Q: What does HSE give for an N vacancy close to the Si3N4/Al0.25Ga0.75N interface for the two polar orientations of Al0.25Ga0.75N (depth 5.8 Å in Al0.25Ga0.75N, interface 2 = N-polar (000-1) Al0.25Ga0.75N meeting Si3N4, 2 Al + 2 Ga nearest neighbours) (remark: one site in one model; shallow levels aren't counted)?
A: The stable charge state at the VBM of Al0.25Ga0.75N is 3 e and the charge state with the lowest formation energy for EF at the CBM of Al0.25Ga0.75N is 0.00 e.

Q: What does r²SCAN give for a Ga dangling bond (backed by three N) near the interface of SiO2 on the polar faces of Al0.25Ga0.75N (0.6 Å into the Al0.25Ga0.75N from interface 1, the metal face, (0001), of Al0.25Ga0.75N against SiO2) (remark: one site in one model; shallow levels aren't counted)?
A: The stable charge state at the VBM of Al0.25Ga0.75N is 1 e and the charge state with the lowest formation energy for EF at the CBM of Al0.25Ga0.75N is 0.00 e.

Q: What does HISS give for Al2O3/Al0.25Ga0.75N(0001) interface with a nearby nitrogen vacancy (depth 6.1 Å in Al0.25Ga0.75N, interface 2 = N-polar (000-1) Al0.25Ga0.75N meeting Al2O3, 1 Al + 3 Ga nearest neighbours) (remark: one site in one model; shallow levels aren't counted)?
A: The stable charge state at the VBM of Al0.25Ga0.75N is 3 e and the charge state with the lowest formation energy for EF at the CBM of Al0.25Ga0.75N is -1 e.